DFT results

When polar orthorhombic (Pca21) ZrO2 with Sc on 18.8% of the cation sites and compensating vacancies on 4.69% of the O sites (stress-free, one quasi-random Zr26Sc6O61 cell) is calculated with r2SCAN+rVV10 (remark: not checked against measurements; a more distorted form of the stress-free polar phase is lower), the mean optical permittivity is 4.90.

When Hf<sub>0.5</sub>Zr<sub>0.5</sub>O<sub>2</sub>:Pb (Pca2₁, 9.38% cation-site substitution, 4.69% of O sites vacant for charge balance) (stress-free, one quasi-random Zr15Hf14Pb3O61 cell) is calculated with r2SCAN (remark: not checked against measurements), the mean optical permittivity is 5.01.

When Pca2₁ ZrO<sub>2</sub> with Sc on 3.12% and V on 3.12% of the cation sites (stress-free, one quasi-random Zr30ScVO64 cell) is calculated with HSE06 (remark: not checked against measurements), the mean optical permittivity is 4.72.

We ran LDA on Al,F-codoped polar orthorhombic HfO<sub>2</sub> (Pca2₁) with Al on 3.12% of cation sites and F on 1.56% of anion sites (stress-free, one quasi-random Hf31AlO63F cell) (remark: not checked against measurements) and found that its mean optical permittivity is 5.07.

When ZrO<sub>2</sub> in the tetragonal P42/nmc structure with Gd replacing 12.5% of the cations, charge-balanced by vacancies on 3.12% of the O sites (clamped to the polar phase's (111) plane at +2% biaxial strain, in its own lowest orientation, one quasi-random Zr28Gd4O62 cell) is calculated with r2SCAN+rVV10 (remark: not checked against measurements; the tetragonal cell is distorted, and is tetragonal only on average), the mean optical permittivity is 4.92.

We ran r2SCAN on (Y,Ga):Hf<sub>0.5</sub>Zr<sub>0.5</sub>O<sub>2</sub>, tetragonal P42/nmc, 6.25% Y plus 6.25% Ga cation-site substitution with compensating vacancies on 3.12% of O sites (stress-free, one quasi-random Hf14Zr14Y2Ga2O62 cell) (remark: not checked against measurements; the tetragonal cell is distorted, and is tetragonal only on average; the cell is held, and may deform if free) and found that its mean optical permittivity is 4.76.

When P42/nmc tetragonal HfO<sub>2</sub> containing 6.25% indium and 6.25% tantalum on the metal sites (stress-free, one quasi-random Hf28In2Ta2O64 cell) is calculated with r2SCAN (remark: not checked against measurements; the tetragonal cell is distorted, and is tetragonal only on average), the mean optical permittivity is 4.74.

When yttrium and gadolinium co-doped monoclinic HfO<sub>2</sub> (P21/c) on 3.12% and 3.12% of cation sites respectively, with 1.56% of O sites vacant for charge compensation (stress-free, one quasi-random Hf30YGdO63 cell) is calculated with HSE06 (remark: not checked against measurements), the mean optical permittivity is 4.22.

When m-phase ZrO<sub>2</sub> (space group P21/c) with 12.5% Ge on the cation sublattice in a clustered, adjacent-site configuration (stress-free, Zr28Ge4O64 cell) is calculated with PBEsol (remark: not checked against measurements), the mean optical permittivity is 5.25.

When ZrO<sub>2</sub> in the tetragonal P42/nmc structure with Sr replacing 3.12% of the cations, charge-balanced by vacancies on 1.56% of the O sites (clamped to the polar phase's (111) plane at +2% biaxial strain, in its own lowest orientation, one quasi-random Zr31SrO63 cell) is calculated with LDA (remark: not checked against measurements; the tetragonal cell is distorted, and is tetragonal only on average), the mean optical permittivity is 5.44.

When tetragonal (P42/nmc) Hf0.5Zr0.5O2 with Sn on 6.25% of the cation sites and uncompensated vacancies on 1.56% of the O sites (stress-free, one quasi-random Hf15Zr15Sn2O63 cell) is calculated with LDA (remark: not checked against measurements), the mean optical permittivity is 5.47.

When polar orthorhombic (Pca21) ZrO2 with Sn on 3.12% of the cation sites (stress-free, one quasi-random Zr31SnO64 cell) is calculated with r2SCAN (remark: not checked against measurements), the mean optical permittivity is 5.02.

We ran r2SCAN+rVV10 on Te-substituted ZrO<sub>2</sub> (monoclinic, P21/c) with a Te cation fraction of 6.25% (stress-free, one quasi-random Zr30Te2O64 cell) (remark: not checked against measurements) and found that its mean optical permittivity is 4.99.

We ran PBEsol on monoclinic (P21/c) ZrO2 with Al on 12.5% of the cation sites and compensating vacancies on 3.12% of the O sites (stress-free, one quasi-random Zr28Al4O62 cell) (remark: not checked against measurements) and found that its mean optical permittivity is 5.07.

When tetragonal (P42/nmc) ZrO2 with Y on 3.12% of the cation sites, Sc on 3.12% of the cation sites and compensating vacancies on 1.56% of the O sites (stress-free, one quasi-random Zr30YScO63 cell) is calculated with LDA (remark: not checked against measurements), the mean optical permittivity is 5.53.

When polar orthorhombic (Pca21) Hf0.5Zr0.5O2 with Y on 12.5% of the cation sites, Ge on 6.25% of the cation sites and compensating vacancies on 3.12% of the O sites (stress-free, one quasi-random Hf13Zr13Y4Ge2O62 cell) is calculated with LDA (remark: not checked against measurements), the mean optical permittivity is 5.09.

When (La,Gd):Hf<sub>0.5</sub>Zr<sub>0.5</sub>O<sub>2</sub>, tetragonal P42/nmc, 3.12% La plus 3.12% Gd cation-site substitution with compensating vacancies on 1.56% of O sites (stress-free, one quasi-random Hf15Zr15LaGdO63 cell) is calculated with LDA (remark: not checked against measurements; the tetragonal cell is distorted, and is tetragonal only on average; the cell is held, and may deform if free), the mean optical permittivity is 5.31.

When charge-compensated Ga/Sc co-doped polar orthorhombic ZrO<sub>2</sub> (Pca2_1) with Ga on 3.12% and Sc on 3.12% of cation sites and vacancies on 1.56% of O sites (stress-free, one quasi-random Zr30GaScO63 cell) is calculated with LDA (remark: not checked against measurements), the mean optical permittivity is 5.44.

When ZrO<sub>2</sub> in the tetragonal P42/nmc structure with Fe replacing 12.5% of the cations, charge-balanced by vacancies on 3.12% of the O sites (stress-free, one quasi-random Zr28Fe4O62 cell) is calculated with LDA (remark: not checked against measurements; the tetragonal cell is distorted, and is tetragonal only on average; the gap is narrow, which makes responses unsure), the mean optical permittivity is 5.83.

We ran r2SCAN on tetragonal (P42/nmc) HfO2 with Ni on 9.38% of the cation sites and compensating vacancies on 4.69% of the O sites (stress-free, one quasi-random Hf29Ni3O61 cell) (remark: not checked against measurements; the tetragonal cell is distorted, and is tetragonal only on average) and found that its mean optical permittivity is 4.71.

When monoclinic P21/c HfO<sub>2</sub> co-doped with Si (6.25%) and Ce (6.25%) on the cation sublattice (stress-free, one quasi-random Hf28Si2Ce2O64 cell) is calculated with HSE06 (remark: not checked against measurements), the mean optical permittivity is 4.25.

We ran PBEsol on charge-compensated Al/Gd co-doped polar orthorhombic ZrO<sub>2</sub> (Pca2_1) with Al on 6.25% and Gd on 6.25% of cation sites and vacancies on 3.12% of O sites (stress-free, one quasi-random Zr28Al2Gd2O62 cell) (remark: not checked against measurements; a more distorted form of the stress-free polar phase is lower) and found that its mean optical permittivity is 5.28.

We ran r2SCAN on HfO<sub>2</sub> in the tetragonal P42/nmc structure with Mg replacing 3.12% of the cations, charge-balanced by vacancies on 1.56% of the O sites (clamped to the polar phase's (001) plane at -3% biaxial strain, in its own lowest orientation, one quasi-random Hf31MgO63 cell) (remark: not checked against measurements; the tetragonal cell is distorted, and is tetragonal only on average) and found that its mean optical permittivity is 4.65.

When t-phase (P42/nmc) HfO<sub>2</sub> with an uncompensated O-vacancy concentration of 1.56% of O sites (clamped to the polar phase's (001) plane at -2% biaxial strain, in its own lowest orientation, Hf32O63 cell) is calculated with r2SCAN+rVV10 (remark: not checked against measurements), the mean optical permittivity is 4.92.

We ran LDA on Hf<sub>0.25</sub>Zr<sub>0.75</sub>O<sub>2</sub> in the tetragonal P42/nmc structure with Sr replacing 3.12% of the cations, charge-balanced by vacancies on 1.56% of the O sites (stress-free, one quasi-random Zr24Hf7SrO63 cell) (remark: not checked against measurements) and found that its mean optical permittivity is 5.44.

When Si-doped t-HfO<sub>2</sub> (P42/nmc) at 12.5% of cation sites, with dopants filling successive neighbouring cation planes perpendicular to the polar-phase c axis (stress-free, Hf28Si4O64 cell) is calculated with r2SCAN+rVV10 (remark: not checked against measurements; the tetragonal cell is distorted, and is tetragonal only on average), the mean optical permittivity is 4.55.

We ran LDA on polar orthorhombic (Pca21) HfO2 with Sn on 6.25% of the cation sites (stress-free, one quasi-random Hf30Sn2O64 cell) (remark: not checked against measurements) and found that its mean optical permittivity is 5.16.

We ran r2SCAN+rVV10 on Hf<sub>0.5</sub>Zr<sub>0.5</sub>O<sub>2</sub>, tetragonal, S.G. P42/nmc (clamped to the polar phase's (101) plane at 0% biaxial strain, in its own lowest orientation, one quasi-random Hf16Zr16O64 cell) (remark: not checked against measurements) and found that its mean optical permittivity is 4.93.

We ran PBEsol on Hf<sub>0.5</sub>Zr<sub>0.5</sub>O<sub>2</sub> in the tetragonal P42/nmc structure with Ca replacing 3.12% of the cations, charge-balanced by vacancies on 1.56% of the O sites (clamped to the polar phase's (111) plane at -2% biaxial strain, in its own lowest orientation, one quasi-random Zr16Hf15CaO63 cell) (remark: not checked against measurements; the tetragonal cell is distorted, and is tetragonal only on average) and found that its mean optical permittivity is 5.29.

When monoclinic (P21/c) ZrO2 with Ta on 12.5% of the cation sites and N on 6.25% of the anion sites (stress-free, one quasi-random Zr28Ta4O60N4 cell) is calculated with PBEsol (remark: not checked against measurements), the mean optical permittivity is 5.67.

We ran r2SCAN on vacancy-compensated Nd-doped HfO<sub>2</sub> (monoclinic, P21/c) with 12.5% Nd on cation sites and 3.12% vacancies on O sites (stress-free, one quasi-random Hf28Nd4O62 cell) (remark: not checked against measurements) and found that its mean optical permittivity is 4.47.

When tetragonal (P42/nmc) Hf0.5Zr0.5O2 with Mg on 3.12% of the cation sites and compensating vacancies on 1.56% of the O sites (clamped to the polar phase's (111) plane at +3% biaxial strain, in its own lowest orientation, one quasi-random Zr16Hf15MgO63 cell) is calculated with LDA (remark: not checked against measurements; the tetragonal cell is distorted, and is tetragonal only on average), the mean optical permittivity is 5.23.